[HSE06] m-HfO2, tungsten-on-hafnium substitution complexed with a magnesium-on-hafnium substitution, charge -2, spin 1, about C1 symmetry, nucleus: O with 1 W at 1.96 Å, 1 Hf at 1.99 Å and 1 Mg at 2.17 Å, 1.96 Å from the atom with the most spin: principal ¹⁷O hyperfine value (smallest in size) = 1.81 MHz, principal ¹⁷O hyperfine value (middle in size) = 5.33 MHz, principal ¹⁷O hyperfine value (largest in size) = -5.45 MHz, core-polarization part of the isotropic ¹⁷O hyperfine coupling = 1.79 MHz